Computed values

[DFT-PBEsol] In₂Al₂N₃As (space group Cm, no. 8), uniaxially strained by +2.4% along [010]: atomic volume = 15.4 A^3/atom
[rev-vdW-DF2] SnMoS₂Se₂ (space group P3m1, no. 156): atomic volume = 21.8 A^3/atom